a free-standing (110) film of 7 cation layers cut from monoclinic (P21/c) Hf0.5Zr0.5O2, Hf and Zr in alternate planes, bare | r²SCAN+rVV10 (remark: not checked against measurements) | surface stress f_xx (x along the 5.27 Å cell edge, tensile > 0): -0.59 N/m | τ_⊥ (surface stress normal to the 5.27 Å cell edge, tension positive): 4.26 N/m | surface shear stress magnitude along the 5.27 Å cell vector: 0.12 N/m
an adlayer of atomic C on Co(0001), 0.85 nm² cell | rev-vdW-DF2 (remark: lies above a mixture of thinner and denser layers in rev-vdW-DF2) | WF at 4.7 per nm²: 5.73 eV | Bader net charge per adsorbed species (mean) at 4.7/nm²: -0.61 e
Si–N bond cleavage by H2O in the hydrogen-rich nitride or polysilazane cluster model SiH2(NH2)-NHSiH3 in aqueous solution, associative pathway in pure water, 3 extra explicit H2O | PBE0-D3(BJ)/SMD//B3LYP-D4 (remark: this method missed its lab check; no saddle was found, so a constrained structure stands in for it) | relative Gibbs energy of TS4 (Si-N bond breaking, 25 °C, separated reactants set to zero): 6.7 kJ mol⁻¹
stack of two antiparallel HfS2 monolayers slipping from the AbC AcB to the AbC BaC stacking sequence, under a normal load of 2 GPa, stacking sequence read from the bottom, uppercase = anion | optB86b-vdW (remark: not checked against measurements; sensitive to the choice of valence shells) | interlayer sliding barrier: 22.44 meV per unit cell | sliding energy barrier per unit area: 1.986 meV/Å² | peak interlayer shear stress τ_max: 477 MPa
[Ta(C4H4O5)(OH)3(H2O)]⁰(aq), distorted octahedral, singlet, ligand bound by 1 alcohol O and 1 carboxyl O, protonated at carboxyl O; ligand, in any protonation state: L-malate | B3LYP-D4/C-PCM with no outer waters | bond length from Ta to the ligand's alcohol O: 1.953 Å | Ta–O(carboxyl) distance: 2.121 angstrom | shortest Ta–OH bond length: 1.914 angstrom | maximum Ta–OH bond distance: 1.934 angstrom | Ta–O(H2O) bond length: 2.292 angstrom
thermal ALD of Ir on Ir(211) using CpIr(COD) and NH3, doses: 10 Pa for 2 s then 100 Pa for 10 s, with 5 s purges, cod: 1,5-cyclooctadiene | a mean-field microkinetic model on rev-vdW-DF2 (worse than guessing on published processes) (remark: this model missed its lab check; every site acts as a step edge in the model; the model has no sink for the precursor's carbon, so any that stays limits growth; no sign that the precursor is stable; the precursor may go on decomposing, so the real window may end far lower; the film may be impure) | atomic layer deposition window, upper temperature (scanned 50–400 °C): 400 °C
the aqueous equilibrium [Al(C3H2O4)(H2O)4]⁺ ⇌ [Al(C3H2O4)(OH)(H2O)3] + H⁺, ligand, in any protonation state: malonate | PBE0-D3(BJ)/SMD//B3LYP-D4 with 12 explicit outer waters (remark: the same calculation in ωB97M-V/SMD missed its lab check; the method's mean absolute error on like measurements is 2.2 log units) | ionisation constant pKa at 25 °C: 6.8
gas-phase reaction Zr(MeCp)2Me(OMe) + NH3 → Zr(MeCp)2Me(NH2) + MeOH | transition-state theory on r²SCAN-D4//ωB97M-V (remark: not checked against measurements; the saddle lies below the separated products; the barrier from the reactants' complex may be much higher) | lg(k′/s⁻¹) at 200 °C and 100 Pa coreactant partial pressure, pseudo-first-order: -5.9 | lg(k′/s⁻¹) at 300 °C and 100 Pa coreactant partial pressure, pseudo-first-order: -4.6 | lg(k′/s⁻¹) at 400 °C and 100 Pa coreactant partial pressure, pseudo-first-order: -3.8
amorphous gallium zinc oxide with an atomic Ga:Zn ratio of 1:2, O atom (bonded to 3 Ga; 2.71 Å from the defect) at an O vacancy holding one H (charge -1; as H on metal; the missing O was bonded to 2 Ga and 1 Zn; nearest metals Zn at 1.6 Å, Ga at 1.8 Å, Zn at 3.0 Å, Ga at 3.2 Å and Zn at 3.3 Å) | r2SCAN (remark: not checked against measurements; a learned potential made the glass; metals trap two of the electrons, and in HSE06 such forms are almost never as stable as charge +1; without the cell's charged background, about 0.2 eV higher per unit of positive charge; with the core hole its sign may differ) | initial-state chemical shift of the O 1s binding energy from its mean in the defect-free film: 0.49 eV | initial-state oxygen 1s core-electron binding energy minus that of the same atom without the defect: 0.06 eV
clean ruthenium (0001) surface, reaction [C4H9S]* + Ru(tmm)(CO)3 → [C4H9S]Ru(tmm)(CO)2* + CO (Ru(tmm)(CO)3 = tricarbonyl(trimethylenemethane)ruthenium) at a full inhibitor layer of butanethiol (bound by BuSH → C4H9S* + ½ H2; 5.7 per nm²), less one molecule per cell,, in-plane cell area 1.57 nm² | r²SCAN+rVV10 (remark: not checked against measurements; from a constrained structure, not a true saddle; the true top may be higher) | E_TS relative to the separated reactants: 1.06 eV | surface reaction barrier starting from the adsorbed state: 1.58 eV
gaseous WF5(NHtBu), name: (tert-butylamido)pentafluorotungsten | ωB97M-V without VV10//ωB97X-D3(BJ) | permanent dipole moment: 5.28 D
gas-phase reaction BiEt3 → BiHEt2 + C2H4 | ωB97M(2)//PBE0-D3(BJ) (remark: not checked against measurements) | ΔH_298K for the reaction: 108.1 kJ mol⁻¹
solid Sn(C10H18P2) (C10H18P2 has SMILES CC(C)(C)C1=PC(C(C)(C)C)=P1), molecular crystal, sp. gr. C2/c, Z(primitive) = 2 | rev-vdW-DF2 (remark: this method missed its lab check on differences between like compounds; this functional's sublimation energies depend on the pseudopotentials) | static sublimation energy without vibrational contributions: 106.0 kJ mol⁻¹ | enthalpy change on sublimation at 298 K: 102.9 kJ mol⁻¹ | E(unrelaxed isolated molecule) − E(crystal per molecule): 107.7 kJ mol⁻¹ | conformational energy change from the in-crystal to the relaxed gas-phase geometry: -1.8 kJ mol⁻¹
a-InGaZnO (In:Ga:Zn = 3:1:1), metal with a share of the trapped electrons at interstitial H (charge -1; with two electrons trapped on metals) | r²SCAN ΔSCF (remark: not checked against measurements; a learned potential made the glass; most sites may ionize in a larger cell; some sites include a lasting rearrangement of the glass; most sites are probably less stable than at charge +1) | 1σ of the Ga 2p CLS (N = 5 sites with Ga as that atom): 0.25 eV
clean copper (111) surface, full inhibitor layer of N,N-dimethylaniline (bound by PhNMe2 → C8H10N* + ½ H2), surface cell area 1.48 nm², 2.0 molecules nm⁻² | r²SCAN+rVV10 (remark: this method missed its lab check on layers' densities and losses; the full layer is unfavourable at 200 °C and 100 Pa; this layer may not form) | mean energy of reaction per molecule: -0.29 eV | reaction energy for refilling the vacancy left by the most weakly bound molecule: -0.28 eV
surface step CH3C(CH2)CH3* + O* → CH3C(CH2)CH2* + OH* on the (321) face of molybdenum | rev-vdW-DF2 | r(C···H) of the scissile bond in the transition structure: 1.50 angstrom | H–O distance in the transition state, forming bond: 1.26 angstrom | magnitude of the imaginary frequency at the transition state in the rigid-slab approximation: 1470 1/cm | net Bader charge of the adsorbate at the transition state: -1.55 e | ZPE correction to the forward barrier: -0.17 eV